Relaxed structures from a DFT study of Nb on Hf's site near the interface of monoclinic HfO2(001) on amorphous SiO2

They can include metastable forms and reference structures, such as a clean host or a free molecule. Learned potentials proposed many of the starting structures, and made any amorphous part.

A periodic cell (Hf49NbO178Si39, charge +2, net moment 1 μB), relaxed in r2SCAN:
267
Lattice="11.4649 0 0 0.1224 11.5557 0 0 0 26.6217" pbc="T T T"
O 10.508 1.835 0.101
O 0.543 4.077 0.064
O 2.907 8.6 0.085
O 7.948 8.816 0.104
O 3.464 11.316 0.093
O 1.223 6.721 0.234
O 6.145 4.221 0.315
O 2.803 2.296 0.526
O 9.657 5.297 0.534
O 0.619 9.303 0.52
O 7.468 0.24 0.624
Hf 5.698 11.404 0.67
O 5.353 7.072 0.795
Nb 3.57 6.792 0.94
Hf 10.018 9.016 0.972
Hf 0.791 2.224 1.222
Hf 7.78 4.484 1.234
Hf 9.143 0.777 1.397
Hf 4.74 3.195 1.378
Hf 2.42 10.096 1.546
Hf 0.13 5.571 1.591
O 3.615 5.016 1.71
Hf 6.87 8.019 1.703
O 1.203 0.296 1.776
O 8.307 2.674 1.801
O 5.87 9.725 1.89
O 10.637 7.355 2.014
O 5.461 1.453 2.351
O 7.738 6.165 2.438
O 10.147 10.674 2.412
O 0.92 3.767 2.549
O 3.307 8.277 2.517
O 10.825 1.735 2.738
O 8.603 8.668 2.718
O 6.298 4.014 2.819
O 3.862 10.944 2.789
O 1.641 6.256 2.865
O 3.556 2.897 3.205
O 10.319 5.105 3.233
O 8.149 0.55 3.282
O 1.291 9.727 3.29
O 5.904 7.578 3.487
Hf 7.151 2.287 3.682
Hf 2.587 4.625 3.741
Hf 9.502 6.961 3.716
Hf 0.344 11.548 3.658
Hf 4.848 9.346 3.757
Hf 3.971 1.07 4.014
Hf 1.764 7.919 4.146
Hf 8.675 10.304 4.107
Hf 10.855 3.341 4.157
Hf 6.317 5.676 4.17
O 1.944 0.802 4.396
O 8.855 3.031 4.505
O 4.316 5.397 4.463
O 6.653 10.027 4.455
O 11.226 7.553 4.579
O 5.863 1.31 5.023
O 1.308 3.633 5.109
O 8.221 5.922 5.108
O 3.646 8.248 5.146
O 10.56 10.541 5.057
O 11.156 1.462 5.337
O 6.6 3.778 5.383
O 2.064 6.065 5.436
O 8.945 8.382 5.367
O 4.371 10.719 5.358
O 3.596 2.047 5.894
O 8.282 11.294 5.929
O 10.497 4.375 5.966
O 1.37 8.937 5.968
O 5.957 6.58 6.051
Hf 1.596 1.728 6.288
Hf 8.476 4.055 6.35
Hf 6.278 10.957 6.301
Hf 3.936 6.35 6.378
Hf 10.842 8.616 6.356
Hf 9.906 0.418 6.715
Hf 5.326 2.741 6.709
Hf 0.761 5.055 6.802
Hf 7.699 7.344 6.786
Hf 3.116 9.649 6.754
O 2.124 11.426 7.037
O 8.972 2.238 7.132
O 4.36 4.522 7.133
O 6.698 9.112 7.093
O 11.313 6.849 7.247
O 6.213 1.042 7.654
O 1.653 3.344 7.714
O 10.888 10.273 7.662
O 8.571 5.651 7.772
O 4 7.941 7.767
O 0.098 1.29 7.95
O 4.779 10.514 7.942
O 7.011 3.625 7.995
O 9.347 8.197 8.02
O 2.444 5.906 8.054
O 8.834 0.091 8.518
O 4.287 2.424 8.541
O 2.046 9.304 8.597
O 11.161 4.705 8.651
O 6.663 7.034 8.695
Hf 7.913 1.876 8.908
Hf 5.667 8.802 8.945
Hf 1.081 11.116 8.884
Hf 3.327 4.185 8.965
Hf 10.225 6.519 9.077
Hf 4.705 0.593 9.289
Hf 0.154 2.878 9.377
Hf 7.099 5.2 9.438
Hf 2.48 7.504 9.441
Hf 9.38 9.835 9.351
O 2.704 0.267 9.65
O 7.389 9.569 9.698
O 9.635 2.439 9.883
O 5.076 4.897 9.865
O 0.509 7.121 9.941
O 11.275 10.105 10.234
O 6.59 0.848 10.256
O 2.042 3.131 10.298
O 8.965 5.385 10.408
O 4.398 7.733 10.419
O 0.459 0.978 10.539
O 7.328 3.3 10.539
O 5.148 10.225 10.521
O 2.791 5.582 10.65
O 9.636 7.954 10.702
O 4.319 1.588 11.096
O 8.973 10.98 11.119
O 2.096 8.769 11.202
O 11.278 3.802 11.304
Hf 2.316 1.17 11.531
O 6.702 6.097 11.529
Hf 9.218 3.64 11.608
Hf 4.706 5.909 11.646
Hf 7.075 10.495 11.586
Hf 11.473 8.357 11.702
Hf 6.131 2.21 11.801
Hf 10.61 0.044 11.854
Hf 1.611 4.497 11.994
Hf 3.964 9.447 11.959
O 7.469 8.766 12.337
O 2.991 11.057 12.29
Hf 8.371 7.049 12.378
O 4.969 3.844 12.508
O 1.533 7.225 12.599
O 10.931 9.905 12.748
O 9.635 1.682 12.824
O 7.211 0.695 12.882
O 2.533 2.849 12.873
O 0.716 0.668 13.143
O 7.609 3.103 13.052
O 9.419 4.955 13.088
O 10.45 7.161 13.141
O 4.112 7.703 13.071
O 5.465 10.516 13.093
O 3.22 5.446 13.232
O 4.769 1.568 13.64
Si 3.995 3.055 13.579
O 0.589 5.095 13.556
Si 2.773 6.95 13.65
Si 8.24 1.735 13.673
Si 10.609 5.691 13.92
Si 5.05 0.028 14.286
O 8.069 6.939 14.344
O 1.593 9.848 14.281
Si 0.847 11.321 14.486
O 3.869 3.554 15.059
O 2.328 7.435 15.121
O 3.946 10.976 15.096
O 10.81 11.075 15.094
O 8.194 1.707 15.29
O 6.167 0.236 15.41
O 10.48 5.433 15.508
O 8.95 9.146 15.495
Si 1.589 8.826 15.559
O 1.576 0.467 15.693
Si 8.225 7.697 15.752
O 11.496 8.645 15.916
Si 10.335 9.796 15.995
Si 6.888 1.399 16.264
Si 2.915 11.14 16.325
O 5.973 2.741 16.417
O 6.771 7.883 16.402
Si 4.594 3.608 16.5
O 2.393 9.64 16.72
O 4.792 5.183 16.777
O 9.052 6.924 16.939
Si 10.285 5.89 17.058
O 3.518 3.001 17.525
O 10.197 10.299 17.504
O 3.461 0.352 17.561
O 0.168 6.618 17.572
O 4.576 7.741 17.64
O 7.204 0.811 17.729
Si 6.086 8.348 17.776
Si 4.208 6.181 17.924
O 6.323 9.935 17.857
O 2.628 6.01 18.094
O 10.036 4.71 18.183
Si 3.089 1.71 18.383
O 1.513 1.687 18.694
Si 7.031 11.099 18.734
Si 1.222 6.388 18.77
Si 10.058 10.579 19.077
O 6.659 7.728 19.178
O 4.969 5.705 19.268
O 10.746 0.368 19.433
O 8.463 10.696 19.392
O 1.37 7.729 19.64
O 3.988 1.758 19.706
Si 10.725 4.391 19.655
O 0.671 5.188 19.701
Si 0.382 1.469 19.84
O 10.755 9.376 19.918
O 5.939 11.392 19.887
O 11.018 2.841 19.952
Si 6.148 6.47 20.054
O 7.386 5.484 20.319
Si 0.74 8.926 20.495
O 1.818 10.147 20.464
Si 4.817 0.802 20.701
O 9.806 4.875 20.903
O 1.168 1.021 21.212
O 5.835 1.727 21.538
Si 8.344 5.028 21.535
O 5.488 6.854 21.5
O 3.67 0.02 21.575
Si 2.189 11.261 21.594
O 5.212 4.216 22.002
O 7.753 3.616 22.135
O 0.564 8.48 22.052
Si 6.254 3.025 22.369
Si 5.057 5.726 22.573
O 8.326 6.191 22.697
O 1.711 10.623 23.038
O 3.577 5.88 23.163
Si 0.761 9.329 23.408
O 6.082 2.521 23.916
O 6.024 5.831 23.872
Si 7.419 6.605 23.984
O 10.79 9.782 23.984
O 7.13 8.169 24.247
O 10.156 0.69 24.33
O 11.289 2.976 24.411
O 1.725 4.736 24.407
O 8.291 10.422 24.513
O 3.561 1.441 24.602
Si 3.244 5.178 24.578
O 1.36 8.389 24.596
O 10.712 5.486 24.762
Si 9.826 10.759 24.805
Si 4.836 2.444 24.909
O 4.145 3.901 24.991
Si 0.344 4.355 25.074
Si 11.116 1.605 25.2
O 8.153 6.046 25.329
Si 7.286 9.41 25.284
O 1.147 1.065 25.688
O 5.949 10.182 25.724
O 3.496 6.21 25.785
Si 9.699 6.212 25.78
Si 2.779 1.093 25.98
O 10.189 7.713 26.019
Si 1.384 8.2 26.189
O 5.253 1.848 26.385
O 9.989 10.761 26.432

A periodic cell (Hf49NbO178Si39, charge +3), relaxed in r2SCAN:
267
Lattice="11.4649 0 0 0.1224 11.5557 0 0 0 26.6217" pbc="T T T"
O 10.51 1.831 0.099
O 0.549 4.071 0.062
O 2.914 8.591 0.089
O 7.954 8.813 0.104
O 3.465 11.307 0.1
O 1.233 6.717 0.238
O 6.136 4.215 0.313
O 2.809 2.287 0.531
O 9.664 5.29 0.54
O 0.627 9.297 0.524
O 7.472 0.233 0.628
Hf 5.703 11.397 0.656
O 5.363 7.06 0.798
Nb 3.578 6.784 0.925
Hf 10.023 9.011 0.966
Hf 0.795 2.218 1.215
Hf 7.777 4.482 1.221
Hf 9.148 0.773 1.391
Hf 4.737 3.189 1.372
Hf 2.424 10.087 1.549
Hf 0.136 5.566 1.586
O 3.607 5.011 1.715
Hf 6.873 8.02 1.696
O 1.204 0.287 1.783
O 8.303 2.671 1.797
O 5.864 9.72 1.889
O 10.643 7.352 2.018
O 5.463 1.451 2.355
O 7.741 6.162 2.434
O 10.152 10.672 2.417
O 0.924 3.762 2.548
O 3.307 8.273 2.527
O 10.826 1.733 2.736
O 8.606 8.666 2.717
O 6.299 4.015 2.815
O 3.859 10.939 2.801
O 1.633 6.254 2.879
O 3.559 2.891 3.217
O 10.325 5.103 3.238
O 8.155 0.548 3.284
O 1.296 9.722 3.309
O 5.912 7.577 3.491
Hf 7.149 2.28 3.667
Hf 2.588 4.62 3.734
Hf 9.506 6.956 3.707
Hf 0.345 11.541 3.653
Hf 4.846 9.336 3.754
Hf 3.972 1.063 4.011
Hf 10.857 3.334 4.145
Hf 1.765 7.911 4.149
Hf 8.678 10.3 4.1
Hf 6.321 5.673 4.154
O 1.944 0.8 4.402
O 8.855 3.03 4.5
O 4.318 5.401 4.458
O 6.654 10.03 4.452
O 11.226 7.555 4.587
O 5.862 1.302 5.026
O 1.308 3.619 5.112
O 8.221 5.917 5.105
O 10.564 10.529 5.066
O 3.648 8.237 5.157
O 11.153 1.455 5.334
O 6.596 3.771 5.377
O 2.064 6.05 5.441
O 8.941 8.376 5.368
O 4.366 10.701 5.37
O 3.599 2.02 5.919
O 8.286 11.287 5.931
O 10.497 4.369 5.968
O 1.38 8.901 6.015
O 5.962 6.568 6.055
Hf 1.596 1.713 6.281
Hf 8.476 4.055 6.33
Hf 6.28 10.957 6.289
Hf 3.944 6.346 6.361
Hf 10.841 8.613 6.352
Hf 9.909 0.419 6.702
Hf 5.331 2.737 6.698
Hf 0.758 5.043 6.787
Hf 7.7 7.344 6.772
Hf 3.127 9.639 6.764
O 2.096 11.39 7.033
O 8.974 2.241 7.128
O 4.342 4.51 7.124
O 6.688 9.105 7.091
O 11.31 6.836 7.251
O 6.218 1.04 7.656
O 1.657 3.341 7.717
O 10.894 10.272 7.674
O 8.571 5.655 7.768
O 4 7.926 7.78
O 0.098 1.291 7.947
O 4.779 10.514 7.947
O 7.012 3.631 7.986
O 9.352 8.2 8.018
O 2.439 5.907 8.056
O 8.841 0.103 8.512
O 4.33 2.441 8.569
O 11.173 4.705 8.667
O 6.664 7.04 8.708
O 2.1 9.309 8.725
Hf 7.914 1.884 8.894
Hf 3.321 4.162 8.947
Hf 5.671 8.806 8.936
Hf 1.085 11.108 8.883
Hf 10.225 6.511 9.06
Hf 4.713 0.59 9.279
Hf 9.383 9.853 9.321
Hf 0.152 2.864 9.367
Hf 7.103 5.199 9.415
Hf 2.472 7.445 9.421
O 2.701 0.347 9.588
O 7.398 9.598 9.673
O 9.632 2.439 9.891
O 5.06 4.921 9.853
O 0.489 7.168 9.961
O 6.6 0.86 10.259
O 2.05 3.096 10.296
O 11.279 10.086 10.252
O 8.962 5.38 10.391
O 0.457 0.966 10.533
O 7.317 3.312 10.533
O 4.36 7.761 10.454
O 5.175 10.233 10.514
O 2.755 5.569 10.651
O 9.573 7.964 10.706
O 4.327 1.53 11.132
O 8.985 10.997 11.101
O 11.281 3.761 11.322
Hf 2.322 1.139 11.509
O 6.688 6.084 11.538
O 2.083 8.479 11.536
Hf 9.213 3.657 11.601
Hf 4.704 5.891 11.628
Hf 7.098 10.53 11.554
Hf 11.321 8.401 11.698
Hf 6.135 2.219 11.798
Hf 10.603 0.089 11.862
Hf 1.613 4.437 11.979
Hf 4.085 9.442 12.006
O 2.877 10.897 12.082
O 7.382 8.771 12.311
Hf 8.309 7.064 12.397
O 4.94 3.842 12.495
O 1.637 7.444 12.496
O 9.639 1.698 12.845
O 10.869 9.946 12.765
O 7.216 0.712 12.884
O 2.53 2.817 12.89
O 7.614 3.122 13.047
O 0.744 0.661 13.139
O 9.443 4.992 13.064
O 4.167 7.701 13.135
O 5.459 10.56 13.091
O 3.184 5.472 13.199
O 10.407 7.236 13.165
O 0.625 5.298 13.437
Si 3.992 3.047 13.591
O 4.778 1.578 13.664
Si 8.237 1.755 13.687
Si 2.826 6.965 13.679
Si 10.617 5.748 13.897
Si 5.062 0.05 14.316
O 8.027 6.95 14.345
O 1.567 9.854 14.28
Si 0.834 11.331 14.498
O 3.872 3.596 15.051
O 2.256 7.428 15.095
O 3.927 10.988 15.066
O 10.796 11.098 15.1
O 8.182 1.725 15.298
O 6.176 0.23 15.435
O 10.533 5.441 15.475
O 8.938 9.153 15.478
Si 1.559 8.841 15.564
O 1.57 0.468 15.702
Si 8.219 7.704 15.758
O 11.473 8.672 15.933
Si 10.307 9.821 16.003
Si 6.887 1.41 16.288
Si 2.916 11.142 16.324
O 5.957 2.742 16.413
O 6.775 7.886 16.422
Si 4.586 3.621 16.506
O 2.404 9.634 16.704
O 4.794 5.191 16.788
O 9.073 6.913 16.903
Si 10.313 5.889 17.036
O 3.48 0.354 17.545
O 3.5 2.998 17.509
O 10.151 10.321 17.506
O 0.189 6.624 17.552
O 4.58 7.751 17.648
O 7.203 0.825 17.75
Si 6.089 8.359 17.795
Si 4.215 6.19 17.94
O 6.331 9.946 17.859
O 2.636 6.017 18.095
O 10.057 4.71 18.155
Si 3.091 1.706 18.379
O 1.517 1.656 18.686
Si 1.228 6.398 18.767
Si 7.027 11.105 18.753
Si 10.045 10.585 19.089
O 6.663 7.741 19.193
O 4.977 5.715 19.279
O 10.74 0.369 19.437
O 8.455 10.704 19.417
Si 10.731 4.394 19.64
O 1.371 7.742 19.631
O 3.994 1.762 19.695
O 0.672 5.199 19.693
Si 0.383 1.466 19.837
O 11.03 2.845 19.927
O 10.752 9.374 19.906
O 5.925 11.386 19.894
Si 6.157 6.478 20.068
O 7.393 5.49 20.323
Si 0.738 8.932 20.493
O 1.81 10.157 20.463
Si 4.81 0.807 20.705
O 9.808 4.871 20.884
O 1.161 1.029 21.215
O 5.833 1.728 21.537
Si 8.352 5.021 21.533
O 5.499 6.86 21.514
O 3.66 0.032 21.578
Si 2.181 11.268 21.598
O 5.222 4.218 22.001
O 0.562 8.482 22.049
O 7.761 3.606 22.128
Si 6.261 3.023 22.367
Si 5.066 5.725 22.578
O 8.337 6.174 22.706
O 1.705 10.625 23.041
O 3.582 5.875 23.161
Si 0.763 9.326 23.408
O 6.088 2.518 23.915
O 6.028 5.824 23.881
Si 7.426 6.592 23.988
O 10.792 9.771 23.992
O 7.145 8.159 24.246
O 10.162 0.683 24.328
O 11.295 2.97 24.408
O 1.726 4.737 24.404
O 8.294 10.422 24.515
O 3.566 1.428 24.604
Si 3.247 5.167 24.57
O 1.367 8.387 24.596
O 10.713 5.478 24.764
Si 9.829 10.755 24.804
Si 4.84 2.434 24.904
O 4.143 3.888 24.991
Si 0.346 4.349 25.07
Si 11.12 1.6 25.197
O 8.153 6.036 25.342
Si 7.293 9.402 25.278
O 1.15 1.064 25.697
O 5.954 10.17 25.721
O 3.506 6.196 25.783
Si 9.703 6.203 25.783
Si 2.784 1.084 25.981
O 10.195 7.704 26.024
Si 1.389 8.195 26.188
O 5.256 1.839 26.384
O 9.993 10.759 26.435

A periodic cell (Hf49NbO178Si39, charge +4, net moment 1 μB), relaxed in r2SCAN:
267
Lattice="11.4649 0 0 0.1224 11.5557 0 0 0 26.6217" pbc="T T T"
O 10.528 1.836 0.105
O 0.544 4.079 0.062
O 2.885 8.612 0.089
O 7.959 8.81 0.125
O 3.452 11.317 0.071
O 1.223 6.733 0.243
O 6.172 4.237 0.315
O 2.796 2.286 0.513
O 9.649 5.293 0.524
O 0.591 9.322 0.491
O 7.388 0.328 0.65
O 5.345 7.099 0.774
Hf 5.499 11.399 0.807
Nb 3.564 6.794 0.911
Hf 10.012 8.983 0.983
Hf 0.814 2.228 1.211
Hf 7.805 4.461 1.239
Hf 9.239 0.764 1.429
Hf 4.752 3.221 1.355
Hf 2.377 10.078 1.547
Hf 0.134 5.561 1.585
O 3.623 5.019 1.7
Hf 6.879 7.978 1.708
O 1.196 0.29 1.781
O 8.29 2.609 1.769
O 5.918 9.705 1.917
O 10.643 7.343 2.023
O 5.489 1.436 2.329
O 7.741 6.139 2.447
O 10.171 10.652 2.429
O 3.3 8.286 2.521
O 0.923 3.745 2.554
O 10.8 1.71 2.727
O 8.612 8.643 2.732
O 3.931 10.962 2.683
O 6.315 3.982 2.819
O 1.642 6.236 2.871
O 8.135 0.506 3.247
O 3.58 2.882 3.188
O 10.314 5.082 3.222
O 1.304 9.721 3.299
O 5.896 7.551 3.482
Hf 7.162 2.26 3.685
Hf 2.6 4.611 3.738
Hf 9.511 6.94 3.731
Hf 4.853 9.319 3.748
Hf 0.351 11.535 3.676
Hf 3.975 1.065 4.015
Hf 8.675 10.277 4.121
Hf 10.864 3.33 4.16
Hf 6.326 5.654 4.177
Hf 1.774 7.896 4.153
O 1.962 0.777 4.392
O 8.864 3 4.5
O 4.327 5.37 4.473
O 6.659 9.977 4.485
O 11.234 7.534 4.588
O 5.865 1.292 5.014
O 1.318 3.618 5.106
O 8.23 5.902 5.119
O 10.56 10.527 5.069
O 3.655 8.23 5.15
O 11.17 1.442 5.332
O 4.366 10.707 5.329
O 6.613 3.761 5.386
O 2.076 6.051 5.438
O 8.955 8.365 5.386
O 3.602 2.043 5.88
O 8.279 11.304 5.915
O 10.504 4.361 5.96
O 5.968 6.586 6.05
O 1.375 8.928 5.966
Hf 1.605 1.716 6.291
Hf 6.279 10.941 6.303
Hf 8.485 4.04 6.355
Hf 3.947 6.337 6.383
Hf 10.853 8.6 6.367
Hf 9.91 0.399 6.718
Hf 5.33 2.732 6.71
Hf 0.773 5.038 6.801
Hf 7.708 7.329 6.805
Hf 3.119 9.636 6.754
O 2.137 11.418 7.043
O 8.987 2.222 7.144
O 4.377 4.515 7.144
O 6.749 9.124 7.155
O 11.324 6.831 7.254
O 6.214 1.031 7.658
O 1.655 3.329 7.712
O 10.889 10.26 7.672
O 8.577 5.633 7.785
O 4.014 7.931 7.775
O 0.101 1.271 7.95
O 4.785 10.497 7.936
O 7.016 3.604 7.997
O 9.363 8.178 8.048
O 2.45 5.895 8.059
O 8.804 0.049 8.517
O 4.275 2.406 8.527
O 2.047 9.285 8.592
O 11.163 4.686 8.651
O 6.654 7.012 8.698
Hf 7.918 1.859 8.902
Hf 1.086 11.099 8.887
Hf 3.331 4.174 8.97
Hf 5.656 8.778 8.956
Hf 10.248 6.497 9.077
Hf 4.692 0.587 9.284
Hf 0.164 2.857 9.379
Hf 7.09 5.181 9.445
Hf 9.397 9.819 9.369
Hf 2.483 7.491 9.451
O 2.711 0.236 9.664
O 7.408 9.47 9.812
O 9.64 2.413 9.891
O 5.079 4.863 9.88
O 0.514 7.118 9.957
O 11.271 10.088 10.24
O 6.594 0.814 10.271
O 2.046 3.115 10.297
O 8.969 5.393 10.444
O 4.405 7.721 10.428
O 0.466 0.957 10.537
O 7.347 3.274 10.534
O 5.152 10.227 10.519
O 2.801 5.571 10.659
O 9.642 7.93 10.736
O 4.334 1.595 11.085
O 8.97 10.98 11.131
O 2.113 8.782 11.205
O 11.281 3.784 11.306
Hf 2.327 1.152 11.541
O 6.711 6.047 11.514
Hf 9.238 3.6 11.614
Hf 7.047 10.602 11.561
Hf 4.705 5.895 11.665
Hf 11.499 8.362 11.729
Hf 6.128 2.241 11.814
Hf 10.615 0.048 11.87
Hf 1.629 4.472 11.999
Hf 3.98 9.434 11.974
O 7.421 8.684 12.179
Hf 8.467 6.909 12.276
O 3.067 11.07 12.326
O 4.967 3.834 12.543
O 1.56 7.249 12.617
O 9.642 1.696 12.837
O 10.919 9.905 12.754
O 7.221 0.729 12.881
O 2.543 2.828 12.871
O 0.747 0.657 13.114
O 7.626 3.127 13.054
O 9.401 4.998 13.078
O 10.483 7.148 13.15
O 4.138 7.688 13.081
O 5.541 10.487 13.106
O 3.218 5.443 13.239
O 0.594 5.063 13.544
O 4.772 1.539 13.64
Si 3.992 3.021 13.608
Si 8.246 1.762 13.698
Si 2.793 6.951 13.675
Si 10.636 5.678 13.927
O 7.994 7.125 14.208
Si 5.081 0.006 14.306
O 1.613 9.851 14.269
Si 0.894 11.337 14.483
O 3.833 3.518 15.08
O 2.334 7.446 15.134
O 3.999 10.912 15.113
O 10.857 11.12 15.091
O 8.198 1.74 15.307
O 6.203 0.251 15.409
O 8.959 9.226 15.44
O 10.484 5.414 15.501
O 1.656 0.498 15.647
Si 1.592 8.843 15.564
Si 8.204 7.798 15.687
O 11.492 8.675 15.895
Si 10.349 9.845 15.985
Si 6.886 1.427 16.285
O 6.758 7.967 16.346
Si 2.954 11.146 16.329
O 5.962 2.763 16.408
Si 4.576 3.622 16.515
O 4.755 5.206 16.743
O 2.379 9.667 16.725
O 9.027 6.947 16.81
Si 10.259 5.918 17.04
O 10.18 10.329 17.491
O 3.494 0.381 17.55
O 3.518 3.028 17.561
O 0.124 6.668 17.565
O 4.569 7.762 17.595
O 7.183 0.84 17.749
Si 6.072 8.378 17.748
Si 4.18 6.209 17.895
O 6.299 9.964 17.857
O 2.597 6.065 18.062
O 9.988 4.76 18.173
Si 3.089 1.721 18.397
O 1.51 1.67 18.687
Si 7.009 11.117 18.747
Si 1.192 6.424 18.756
O 6.655 7.726 19.129
Si 10.039 10.603 19.07
O 4.943 5.726 19.236
O 10.726 0.388 19.43
O 8.446 10.708 19.386
Si 10.7 4.417 19.636
O 3.976 1.765 19.727
O 0.648 5.207 19.667
O 1.339 7.746 19.654
Si 0.367 1.488 19.829
O 11.006 2.865 19.913
O 10.731 9.393 19.902
O 5.923 11.398 19.905
Si 6.131 6.48 20.021
O 7.366 5.495 20.303
Si 0.708 8.95 20.498
O 1.793 10.164 20.478
Si 4.803 0.808 20.722
O 9.791 4.898 20.895
O 1.144 1.045 21.212
Si 8.328 5.054 21.522
O 5.471 6.861 21.473
O 3.648 0.033 21.595
O 5.825 1.725 21.567
Si 2.165 11.286 21.598
O 5.201 4.217 21.997
O 7.745 3.643 22.137
O 0.501 8.524 22.063
Si 6.254 3.037 22.369
Si 5.046 5.733 22.546
O 8.298 6.23 22.684
O 3.567 5.875 23.149
O 1.684 10.652 23.052
Si 0.75 9.352 23.417
O 6.095 2.549 23.93
O 6.001 5.846 23.859
Si 7.391 6.624 23.974
O 10.809 9.8 24.088
O 7.059 8.182 24.293
O 10.122 0.707 24.353
O 11.283 2.986 24.407
O 1.732 4.731 24.412
O 8.279 10.41 24.512
O 3.572 1.45 24.586
Si 3.251 5.174 24.562
O 1.366 8.384 24.581
O 10.716 5.495 24.759
Si 9.797 10.782 24.825
Si 4.846 2.452 24.911
O 4.146 3.906 25.029
Si 0.345 4.363 25.065
Si 11.116 1.617 25.189
O 8.146 6.071 25.314
Si 7.288 9.412 25.314
O 1.143 1.058 25.667
O 3.49 6.219 25.772
Si 9.69 6.21 25.765
O 6.022 10.274 25.84
Si 2.772 1.103 25.944
O 10.192 7.707 26.03
Si 1.366 8.203 26.17
O 5.234 1.852 26.402
O 9.866 10.812 26.484
